Calculations on one impact of a neutral 5 eV Cl atom on rearranged form of bare β-Si3N4(0001) (incident along the normal, on a line that passes 1.78 Å from N 0.8 Å below the top and 0.46 Å from Si 1.9 Å below the top, slab at 0 K) with r2SCAN molecular dynamics (remark: not checked against measurements; one trajectory, not a mean) yield a relaxed depth of the retained Cl under the host's uppermost atom, negative when above of -1.2 Å and a number of the slab's original bonds that stay broken between surviving atoms after relaxing of 0.00.